compound  space group  case  method  largest displacement magnitude among host-lattice atoms [Å]
tetragonal C₂Hf₄N₃Nb  I4mm  neutral H in an interstitial position, 50-atom host supercell  r²SCAN  0.154
zinc-blende InAs  F-43m  neutral H interstitial, 32-atom cell  r²SCAN  0.541
cubic B₃CsH₃  Fm3̄m  neutral Cu in an interstitial position, 28-atom host supercell  r²SCAN  0.529
Y3Au2Ag3  P31m  neutral C interstitial, 24-atom cell  r²SCAN  0.592
SrScAgSSe2  Cmcm  neutral Li interstitial, 36-atom cell  r²SCAN  0.404
tetragonal CuMg₅Zn₄  P4/mmm  neutral O in an interstitial position, 40-atom host supercell  r²SCAN  0.442
tetragonal Ir₃Ni₄  I4/mmm  neutral N in an interstitial position, 35-atom host supercell  GGA-PBEsol  0.172
orthorhombic CuSc₂Y  Cmcm  neutral Cu on the Sc site, 32-atom host supercell  r²SCAN  0.221
InGa6P7  P1  neutral In interstitial, 28-atom cell  r²SCAN  2.572
tetragonal Os₂Si₂Y  I4/mmm  neutral native Os interstitial, 25-atom host supercell  r²SCAN  0.619
monoclinic Cd₅S₃Se₂  C2  neutral native S interstitial, 30-atom host supercell  HSE  1.103
trigonal Nb₂STe₇W₂  P3m1  neutral Li in an interstitial position, 36-atom host supercell  r²SCAN+rVV10  0.317